Simulation summary

InP [F-43m, No. 216], ordered Al-for-In substitution (1 per 8 In sites), neutral In7AlP8 cell of symmetry F-43m, in tension along [111], other stresses relaxed
functional: DFT-r2SCAN
lateral strain ε_lat normal to the plane containing the load axis and [1-10] at 15% longitudinal tensile strain: -2.0 %
lateral strain ε_lat normal to the plane containing the load axis and [1-10] at 16.3% longitudinal tensile strain: -2.0 %
lateral strain ε_lat normal to the plane containing the load axis and [1-10] at 17.5% longitudinal tensile strain: -2.0 %
lateral strain ε_lat normal to the plane containing the load axis and [1-10] at 18.8% longitudinal tensile strain: -1.9 %
lateral strain ε_lat normal to the plane containing the load axis and [1-10] at 20% longitudinal tensile strain: -1.8 %

the aqueous cleavage of the Si-N bond of SiF3-NHSiF3 (a cluster model of silicon nitride) by acid hydrolysis with H3O⁺, 3 further explicit waters, etchant at 1 mol/L, associative path
functional: ωB97M-V/C-PCM//B3LYP-D4
remark: this method missed its lab check; the change with temperature is unreliable; probably too high, as the hydronium must stay beside the bond; ωB97M-V's Si-N barriers are far below those from measured etch rates
log10 of the Eyring rate constant per bond (s⁻¹) at 80 °C and 1 M etchant: 1.0
log10 of the Eyring rate constant per bond (s⁻¹) at 160 °C and 1 M etchant: 1.3

atomic S on the TiN(100) surface, 1.4 S atoms/nm², most stable site
functional: r2SCAN+rVV10 on rescaled rev-vdW-DF2 geometries
remark: the same calculation in rev-vdW-DF2 missed its lab check on pure metals
ΔE_S = E(S*) − E(*) − [E(H2S, gas) − E(H2, gas)]: -0.87 eV

the reaction AlH3(N(CH3)3)* → AlH3* + N(CH3)3* on Al/Ni-terminated NiAl(110) precovered with 1.2 iPr-dad per nm², 1.64 nm² cell, iPr-dad: 1,4-diisopropyl-1,4-diazabutadiene
functional: RPBE//rev-vdW-DF2
remark: the barrier may be too high, as the path starts above the reactants' lowest state
activation energy from the adsorbed reactant: 0.76 eV
ETS − E(gas-phase reactant): 0.64 eV

amorphous In-Ga oxide (In:Ga = 1:5), Ga atom (bonded to 5 O; 3.88 Å from the defect) at interstitial H (charge +1; as a hydroxyl; nearest metals Ga at 2.2 Å, Ga at 2.5 Å, In at 2.6 Å, Ga at 2.8 Å and Ga at 3.0 Å)
functional: LAK on r2SCAN geometries
remark: such values missed their lab check; a learned potential made the glass
⁷¹Ga quadrupole coupling C_Q (eQV_zz/h): 24.9 MHz

the reaction SiH2Br2* → SiH2Br* + Br* on Mo(321)
functional: harmonic transition-state theory on optB88-vdW//rev-vdW-DF2
remark: the same calculation in rev-vdW-DF2 missed its lab check on barriers; it probably has a faster way to split; the saddle is mainly another motion than the bond's breaking; further bonds break past the saddle
log10 of the forward rate constant in s⁻¹ at 200 °C: 12.5
log10 of the forward rate constant in s⁻¹ at 300 °C: 12.5
log10 of the forward rate constant in s⁻¹ at 400 °C: 12.5
log10 of the reverse rate constant in s⁻¹ at 300 °C, per site at unit coverages: -14.9
log10 of the reaction probability per gas-surface collision at 300 °C: 0.0

InAl3As4 [P-43m], Zr on In's site, an ordered alloy
functional: DD-RSH-CAM
remark: a lower state may be missing; a further charge may be stable; this method missed its lab check
q_max (stable charge states): 1 e

W monomer on Ru(0001) with a quarter of the first-layer atoms replaced by Zr
functional: r2SCAN+rVV10
remark: the added element's arrangement is assumed
shortest interatomic distance to Ru at the top of the lowest hopping barrier: 2.19 Å
height h at the TS of the most favorable hop, above the top atom of the clean surface: 1.42 Å
q_Bader at the saddle point of the easiest hop: 0.04 e
magnitude of the adatom's Hirshfeld spin moment at the transition state of the lowest-barrier hop: 0.00 μ_B

diamond cubic Si, B-Ga pair (B_{Si}–Ga_{Si}), net spin 1 μB at charge -1 and 0 μB at charge -2
functional: HISS + one-dimensional multiphonon theory with HSE06 coupling
remark: the pair isn't bound at some charges; from an extrapolated curve; other routes probably dominate; such values missed their lab check badly, and real capture can be far faster
direct multiphonon hole capture cross-section at 300 K, charge state -2: 1.2e-15 cm²

hexagonal Ti [P6_3/mmc, No. 194], substrate-free layer, 5.1 nm thick, parallel to the (0001) plane, 22 atomic layers, 300 K, current along [11-20], by projection on atomic spheres
functional: DFT-r2SCAN
remark: magnetic here, unlike the bulk, perhaps spuriously; functionals differ widely on its moments
G_layer/G_total (ballistic, layer 7 from the top): 4.7 %
G_layer/G_total (ballistic, layer 8 from the top): 4.7 %
G_layer/G_total (ballistic, layer 9 from the top): 4.7 %
G_layer/G_total (ballistic, layer 10 from the top): 4.7 %
G_layer/G_total (ballistic, layer 11 from the top): 4.6 %

the second transition state in the aqueous cleavage of the Ge-Ge bond of Ge(OH)3-GeH3 (a cluster model of germanium) by F⁻ with NH4⁺, 3 further explicit waters, etchant at 1 mol/L, its parts already together, associative path; at this point: Ge-Ge breaks
functional: ωB97M-V/SMD//B3LYP-D4
Wiberg bond index of the Ge–Ge bond to the leaving group: 0.07
IAO atomic charge at the Ge centre: 1.81 e
partial charge on the leaving germanium from intrinsic atomic orbital analysis: -0.38 e

fluorinated monoclinic ZrO2(-111) surface at a F coverage of 18.0 nm⁻², reaction Zr* + 4 F* + 2 Sn(acac)2(g) → Zr vacancy + ZrF2(acac)2(g) + 2 SnF(acac)(g) at a top Zr atom (originally bonded to 6 F; already out on the surface, 6.4 Å from its lattice site), in a rebuilt form of the surface, 1.33 nm² cell
functional: r2SCAN+rVV10
remark: this method missed its lab check on which materials etch; the last uptake includes an O atom's return to its site; the surface has many rebuilt forms, and lower ones may exist; the surface is metastable, as it has a lower form
overall ΔE per removed atom: 1.64 eV

zincblende BN, interstitial Hf diffusion, path: the lowest for long-range travel, charge +4
functional: DFT-r2SCAN
remark: not checked against measurements
barrier height for migration: 4.26 eV
migration volume (positive if pressure raises the barrier): 3.8 Å³
minimum ∂Em/∂ε_biax over orientations, (001) plane, tensile strain positive: -264 meV/%
rate of change of the diffusion barrier with equibiaxial tensile strain in the (001) plane, highest value over orientations: -67 meV/%
minimum strain derivative of the migration barrier over orientations, uniaxial stress along [110] (tensile strain positive): -306 meV/%
maximum strain derivative of the migration barrier over orientations, uniaxial stress along [110] (tensile strain positive): 92 meV/%

rutile GeO2 [P4_2/mnm, No. 136], Cr substituting for Ge (Cr_{Ge}), charge -1, spin 3/2, about D2h symmetry, nucleus: Ge with 6 O at 1.84 to 1.92 Å, 3.43 Å from the atom with the most spin, mean of 4 alike
functional: PBEsol on HSE06 geometries
remark: the isotropic part lacks core polarization
a_iso(⁷³Ge): -2.23 MHz
anisotropic ⁷³Ge hyperfine coupling constant b (A∥ = a + 2b): -0.10 MHz

rutile TiO2, Sr substituting for Ti (Sr_{Ti})
functional: DFT-r2SCAN
magnitude of the Sr displacement from its lattice site for defect charge 0: 0.59 Å

gas-phase abstraction from WF6 by GeH3 to form WF5 and GeH3F
functional: PBE0-D3(BJ)//ωB97X-D3(BJ)
remark: the same calculation in ωB97M-V missed its lab check on transition metals' reaction enthalpies; strong spin-orbit coupling is left out
enthalpy change from reactants to products at 298 K: -25.1 kJ/mol

4H-SiC(0001), with one OH on each top Si atom, band of the symmetric Mo-O stretch of O bonded to Mo (one mode per cell) at the reacting site after the step O-H* + MoO2Cl2 → O-MoO2Cl* + HCl, 1.0 nm² cell
functional: DFT-PBEsol
remark: an idealized termination; the product may have lower forms
harmonic wavenumber: 1009 cm^-1

H-decorated V_O near the interface between Al2O3 and GaN(0001), 4.8 Å into the amorphous Al2O3 from interface 1, the Ga face, (0001), of GaN against Al2O3
functional: DFT-r2SCAN
remark: one site in one model; the passivant doesn't stay bonded at the defect; this method missed its lab check
O-H bond length, charge state +3: 1.001 Å
harmonic O–H stretching wavenumber in charge state +3: 3015 cm^-1
anharmonic O-H stretch LVM frequency, charge state +3: 2628 cm^-1
harmonic O-D stretch wavenumber at charge state +3: 2195 cm^-1
anharmonic O-D LVM wavenumber, q = +3: 1995 cm^-1

a-SnO2, one triplet O2 molecule, at one cell's bottleneck, centred 1.37 Å from the nearest atom of the undisturbed glass, closest contact O to Sn 2.18 Å
functional: r2SCAN+rVV10
remark: not checked against measurements; a learned potential made the glass; bonds of the glass change; the search can miss sites where the gas takes an electron or reacts; what the saddle joins is unconfirmed; the barrier is only a lower bound for its path; the gas is partly an ion, which semilocal DFT favours; some of the gas's spin passes to the glass; a lower path may be missing
permeation activation energy EP (maximum along the most favorable pathway through the glass, measured from the free gas): 4.53 eV
migration barrier from the lowest-energy site to the highest saddle point on the most favorable path through the glass: 2.91 eV
change in the permeation barrier due to zero-point motion: 0.05 eV

α-cristobalite SiO2(101) with 4.9 single silanols per nm², band of the Si-O stretch of OH bonded to Si (the higher in wavenumber of 2 such; one mode per cell) at the reacting site after the step Zn-O-H* + Hf(NMe2)4 → Zn-O-Hf(NMe2)3* + HNMe2 (earlier: ZnMe2 binds at O-H and loses Me as CH4, then H2O replaces the grafted group's Me with OH, releasing CH4), 1.6 nm² cell
functional: DFT-PBEsol
remark: not checked against measurements; the product may have lower forms; rough, from few k-points
IR intensity per cell summed over both in-plane directions: 140 km/mol

hexagonal GaN, F-Zn pair (F_{N}–Zn_{Ga}), charge -1
functional: DFT-r2SCAN
Bader charge on a single Ga atom at 2.3 Å from the defect centre: 1.35 e
Bader charge on a single N atom at 2.5 Å from the defect centre: -1.59 e
Bader charge of one Ga atom 2.5 Å from the defect center (lower value of the 2 types at that distance): 0.95 e
net Bader charge of one gallium atom located 2.5 Å from the center of the defect, for the higher-valued of 2 kinds of site there: 1.67 e
Bader charge on a single N atom at 2.7 Å from the defect centre: -1.60 e
Bader charge on a single N atom at 2.8 Å from the defect centre: -1.60 e

fluorinated hexagonal La2O3(0001), with 15.0 F per nm², band of the symmetric La-F stretch of F bonded to two La (mixed with the antisymmetric La-F stretch of F bonded to four La; antisymmetric La-F stretch of F bonded to three La; one mode per cell), 1.2 nm² cell
functional: r2SCAN+rVV10
remark: not checked against measurements; one of several forms of this termination; less sure, as it couples to atoms that were held
infrared intensity I⊥ (per cell, field perpendicular to the surface plane): 4.8 km/mol

stibnite Sb2S3, Er substituting for Sb (Er_{Sb}), on the 4c site with 5 S neighbours at a mean 2.70 Å, with the pure elements as reservoirs
functional: DFT-HSE06
remark: a lower state may be missing; the guest's 4f shell is frozen; not checked against measurements
defect formation energy at mid-gap: -4.80 eV
preferred defect charge q with the electron chemical potential at mid-gap: 0.00 e
energy of formation for net charge +2 with the electron chemical potential at the VBM: -5.67 eV
energy of formation for net charge 0 with the electron chemical potential at the VBM: -4.80 eV
energy of formation for net charge -2 with the electron chemical potential at the VBM: -1.85 eV

Sn-doped t-Hf0.5Zr0.5O2 (P42/nmc, 6.25% Sn on cation sites), clamped to the polar phase's (001) plane at -2% biaxial strain, in its own lowest orientation, one quasi-random Hf15Zr15Sn2O64 cell
functional: r2SCAN+rVV10
average in-plane normal stress, (σ1 + σ2)/2, tension positive: -3.7 GPa

elementary step AlClI* → AlI* + Cl* on the Al/Cu-terminated θ-CuAl2(101) surface
functional: r2SCAN+rVV10//rev-vdW-DF2
remark: this method puts whole depositions too far uphill
reaction energy with each species adsorbed separately: -0.12 eV

hydroxylated m-ZrO2(-111) slab with 4.5 bridge-bonded OH per nm² of surface, N atom (in C4H12HfN2; bonded to 2 C and Hf, and to Zr of the surface) of the adsorbed product of the step O-H* + O-Hf(NMe2)3* → (O)2Hf(NMe2)2* + HNMe2 (earlier: Hf(NMe2)4 binds at O-H and loses NMe2 as HNMe2), coverage 0.75 per nm²
functional: PBEsol ΔSCF on r2SCAN+rVV10 geometries
remark: not checked against measurements; the product may have lower forms
N 1s XPS peak shift in binding energy, with N bonded to 2 C and one Hf in vapor-phase Hf(NMe2)4 set to zero: -0.35 eV

trigonal Ta2C [P-3m1, No. 164], interstitial F diffusion, in the fastest direction, within the (001) plane, under 1 bar of F2, as if the solution stayed dilute and no compound formed
functional: r2SCAN+rVV10 + harmonic transition-state theory on rescaled r2SCAN geometries and vibrations
remark: not checked against measurements; one saddle of the network is mostly a move of host atoms, with an assumed prefactor; beyond the dilute limit, so only a formal value
base-10 logarithm of the permeability in atoms per meter per second at 100 °C: 7.0
base-10 logarithm of the permeability in atoms per meter per second at 400 °C: 11.7
base-10 logarithm of the permeability in atoms per meter per second at 800 °C: 14.0

IrO(hfac)* on Ir(100), hfac: hexafluoroacetylacetonate
functional: rev-vdW-DF2
longest C-F bond length in the adsorbate: 1.36 Å

zinc blende Al0.67Sc0.33N with Hf on 4.17% of the cation sites and C on 4.17% of the anion sites, stress-free, one quasi-random Al30Sc16Hf2C2N46 cell
functional: DFT (LDA)
remark: not checked against measurements
energy above the wurtzite phase: 129.7 meV per formula unit

transfer of one hydrogen atom from SiH2I2* to the surface, leaving SiHI2*, on I-modified NiSi(111) (Ni/Si-terminated, 5.2 preadsorbed I/nm²), 1.16 nm² cell
functional: harmonic transition-state theory on optB88-vdW//rev-vdW-DF2
remark: the same calculation in rev-vdW-DF2 missed its lab check on clean surfaces' barriers; the layer rearranges into a higher form than its reference, and a lower one may exist
log10 of the unblocked reaction probability per gas-surface encounter at 300 °C (no blocking by the layer): -7.8

Si-N bond-breaking step in wet etching of SiBN (modeled by the SiF3-NHBH2 cluster) by liquid water, 3 further explicit waters, in pure water, associative path
functional: ωB97M-V/SMD//B3LYP-D4
remark: this method missed its lab check; no saddle was found, so a constrained structure stands in for it; in ωB97M-V/SMD it lies below a neighboring minimum, so is no barrier from that side
free energy of the Si–O bond-forming transition state TS1 relative to the isolated reactants at 25 °C: 21.5 kJ/mol

amorphous InGaZnO4 surface carrying 6.9 × 10¹⁴ OH/cm², band of the O-H stretch of hydrogen-bonded OH bonded to Ga and In (one mode per cell) at the reacting site after the step O-MoO2Cl* + H2O → O-MoO2(OH)* + HCl (earlier: MoO2Cl2 binds at O-H and loses Cl as HCl), 1.2 nm² cell
functional: r2SCAN+rVV10
remark: not checked against measurements; one small patch, and a learned potential made the glass; the product may have lower forms
infrared intensity I⊥ (per cell, field perpendicular to the surface plane): 35 km/mol